When triclinic YBr2Cl [P1, #1] is calculated with rVV10, the volume is 33.0 Å³/atom.
We ran DFT-r2SCAN on B2 MgSc [Pm-3m] and found that its volume is 23.3 Å³/atom.